First-principles data

adsorbate-free Cu(111), surface Cu atom (bonded to 9 Cu, and to C of the adsorbate; 0.1 Å above the adsorbate-free surface's top heavy atom; one of 6 alike) beside the adsorbed product of the step Co(C5H5)(CO)* → Co(C5H5)* + CO* (earlier: CoCp(CO)2 dissociates at its bond to CO), coverage 1.14 per nm² by PBEsol ΔSCF on r²SCAN+rVV10 geometries (remark: its lab check passed, but had no case like this; may be in another magnetic state; the product may have lower forms) → core-level Cu 2p3/2 binding energy (from the Fermi level, calibrated to one measured line) 933.01 eV, core-level Cu 2p3/2 binding-energy shift (relative to the substrate's own line) 0.20 eV